First-principles data

Task: estimate the PBE result for MgMnGe [P4/nmm] (-2.25% axial strain in the [001] direction).
Answer: total magnetic moment per atom 0.68 μ_B/atom

Task: estimate the r2SCAN+D3(BJ) result for BiSbS$_{3}$ [Cm].
Answer: avg. 1NN shell distance (S site) 2.809 Å

Task: estimate the PET-MAD-S 1.6 (machine-learned potential) result for TiWCN [Pmm2].
Answer: Hill shear modulus 221.7 GPa, VRH Young's modulus 526.6 GPa, polycrystalline Poisson's ratio ν (Hill average) 0.188, longitudinal wave velocity of the polycrystalline aggregate 7.413 km s⁻¹, polycrystalline transverse sound velocity 4.597 km s⁻¹ and elastic Debye temperature θ$_{D}$ 695.8 K

Task: estimate the vdW-DF-C09 result for TiMo2ReS8 [Imm2] (+1% uniaxial strain along [100]).
Answer: mean atomic volume 17.5 Å3/atom

Q: What does vdW-DF-cx give for ReO3-type WO$_{3}$ (-3% axial strain in the [001] direction)?
A: The lowest zone-center optical phonon frequency (negative if imaginary) is -311.5 cm⁻¹.

Task: estimate the PBE+D3(BJ) result for Ga$_{4}$TeSe$_{3}$ [P3m1].
Answer: heat of formation -0.47 eV/atom

Task: estimate the SevenNet-l3i5 (machine-learned potential) result for KScRu$_{2}$O$_{6}$ [I-42m] (remark: without LO-TO splitting).
Answer: maximum zone-center phonon frequency (no LO-TO splitting) 654 cm⁻¹

Q: What does PBE+D3 give for CuCNSe [R3m]?
A: The directional harmonic mean hole mass ⟨1/m$_{h}$*⟩⁻¹ is 0.490 mₑ.

Task: estimate the PBE result for AsMn2SbO6 [R3m] (+3% biaxial strain in the (0001) plane).
Answer: total magnetic moment per atom 0.80 μ_B/atom

Q: What does PET-OMat-S (machine-learned potential) give for InGaAsSb [Pmm2]?
A: The bulk modulus is 45 GPa.

Task: estimate the PET-OMat-S (machine-learned potential) result for Ti$_{2}$SiGe [Pmmm].
Answer: lowest zone-center optical phonon frequency (negative if imaginary) 87.14 cm⁻¹

Q: What does PET-OMat-S (machine-learned potential) give for NiIn$_{2}$SnO$_{6}$ [P-6m2]?
A: The C44 is 57.76 GPa.

Task: estimate the PET-OMAD-S (machine-learned potential) result for V$_{2}$WNb$_{2}$C$_{5}$ [R-3m] (-2% isotropic strain within the (0001) plane).
Answer: mean atomic volume 9.7 Å3/atom

Task: estimate the PBEsol result for AuTe2I [Pmma] (-0.8% uniaxial strain along [010]) (remark: doubtful).
Answer: average DOS within approximately ±0.2 eV of the Fermi level 0.110 states/eV per atom

Task: estimate the MACE-MPA-0 (machine-learned potential) result for Mg$_{2}$CdO$_{3}$ [Immm].
Answer: heat of formation -2.20 eV/atom

Task: estimate the r2SCAN result for Cs$_{2}$K$_{4}$Ni$_{2}$O$_{5}$ [P4$_{2}$/mnm].
Answer: total magnetic moment per atom 0.00 μ_B/atom